crystal  space group  functional  remark  mixing energy relative to TaPtSi and TaPtGe in the Pnma structure [meV/atom]
Ta4Pt4SiGe3  Pm  optPBE-vdW  doubtful: it includes the strain energy of another functional's geometry  -5.200